Calculations on YLi3 (space group Fm-3m) with SevenNet-0 (machine-learned potential) (remark: without LO-TO splitting) yield a highest Γ-point phonon frequency of 256 1/cm. With MACE-MPA-0 (machine-learned potential), we obtain for rhombohedral Pb5S2SeTe2 (space group R3m, no. 160) a volume of 34 A^3/atom. With PET-MAD-S 1.6+D3(BJ) (machine-learned potential), we obtain for Cd2SeS (space group P-4m2) a VRH shear modulus G of 14.30 GPa, a VRH Young's modulus of 39.57 GPa, an elastic stiffness coefficient c11 of 81.99 GPa, an elastic stiffness coefficient c12 of 37.32 GPa, an elastic stiffness coefficient c13 of 51.25 GPa and an elastic stiffness coefficient c33 of 65.94 GPa. Calculations on Sn3Ge5 (space group P3m1) (+2% uniaxial strain along [1-100]) with GFN1-xTB (tight binding) yield a strain energy per atom of 2.094 meV per atom and a uniaxial tensile stress (negative in compression) of 1.218 GPa. With optB88-vdW, we obtain for Pb3S2Se (space group Immm) (+0.75% uniaxial strain along [100]) (remark: without LO-TO splitting) a highest Γ-point phonon frequency of 191 1/cm. With GGA-PBE, we obtain for tetragonal NiCu5 (space group P4/mmm, no. 123) (ε = +1% along [100], all other strain components zero) a DOS within ~0.2 eV of E_F of 0.482 states/eV per atom, a strain energy per atom of 1.100 meV per atom and a uniaxial tensile stress (negative in compression) of 2.237 GPa. With DFT-LDA, we obtain for trigonal GaAlP2 (space group P3m1, no. 156) (ε = +3% along [0001], all other strain components zero) a mean nearest-neighbour distance of 2.360 angstrom, a shortest P–X distance (X in the first shell) of 2.359 angstrom and a d_max from P to its first coordination shell of 2.414 angstrom. Calculations on hexagonal NaFeSn (space group P63/mmc, no. 194) with GGA-PBE (remark: not the ground state) yield a crystal density of 5.597 g/cm3, a mean nearest-neighbour distance of 2.826 angstrom, a unit-cell parameter a of 4.840 angstrom, a unit-cell edge length c of 5.778 angstrom and an average distance from the Fe site to its 3 nearest neighbors of 2.794 angstrom. Calculations on CsBaI3 (space group Pm-3m) with PBE+D3 yield a calculated minimum direct band gap of 3.741 eV. Calculations on rhombohedral In2GaAlO6 (space group R3, no. 146) with GGA-PBEsol yield an elastic Debye temperature θ_D of 539.0 K. Calculations on hexagonal NbWC2 (space group P-6m2, no. 187) with GGA-PBEsol yield a formation energy per atom of -0.2 eV atom⁻¹. Calculations on Sr2Br3I (space group P-6m2) (+2.25% biaxial strain in the (10-10) plane) with DFT-LDA yield an electron effective mass of 0.40 m_0. Calculations on orthorhombic ZrTiSiGe (space group Pmmm, no. 47) with GGA-PBE yield a volume of 17 A^3/atom. With GGA-PBEsol, we obtain for AlGe2TaO6 (space group Fm-3m) (at 2.5 GPa) a volume of 11 A^3/atom. With PBEsol+D3(BJ), we obtain for tetragonal RbZn4As3 (space group P4/mmm, no. 123) (remark: doubtful: it includes the strain energy of another functional's geometry) a formation energy per atom of -0.2 eV atom⁻¹. Calculations on Pd6AlBBi (space group P-6) with r²SCAN yield a unit-cell parameter a of 7.065 angstrom, a unit-cell edge length c of 3.131 angstrom, a crystal density of 10.86 g/cm3, a mean nearest-neighbour distance of 2.416 angstrom, a shortest Pd–X distance (X in the first shell) of 2.240 angstrom and a d_max from Pd to its first coordination shell of 2.496 angstrom.